First-principles data

An O atom (bonded to C, and to 2 Mo of the surface) of intact adsorbed CoCp(CO)2 on half-monolayer (2×1) phase of O in triply coordinated sites on Mo(110) (θ = 0.89 nm⁻²) was studied in RPBE ΔSCF on r2SCAN+rVV10 geometries (remark: not checked against measurements), where its core-level O 1s binding-energy shift (relative to O bonded to C in gaseous CoCp(CO)2, after adding the adsorbate-free surface's work function) equals -2.49 eV. Within HSE06 on r2SCAN geometries, an O atom (bonded to 4 Zn at 1.93 to 2.02 Å) (the lower in coupling of 2 such) in amorphous Ga-Zn mixed oxide with a molar Ga-to-Zn ratio of 1:5 (quenched sample no. 2, free of defects) (remark: such values missed their lab check; a learned potential made the glass; the sign means little, as η is near 1) is found to have a ¹⁷O QCC (C_Q) of -1.95 MHz. the MoOCl4 + C6H5OH → MoO(OC6H5)Cl3 + HCl transition state (gas phase) (singlet path; second reactant: a molecular model of a phenolic hydroxyl; surface modeled: an oxidised carbon mask, or a resist) was studied in ωB97X-D3(BJ), where its imaginary-mode wavenumber (magnitude) equals 861 cm-1 and its total Hirshfeld charge of the reactant 1 fragment equals -0.04 e. Within optB88-vdW//rev-vdW-DF2, the reaction MoCp2* → Mo(cyclo[CCHCHCHCH])(Cp)* + H* on Si-terminated tetragonal MoSi2(112) (remark: this method puts whole depositions too far uphill) is found to have an energy of reaction with all species adsorbed separately of -0.89 eV.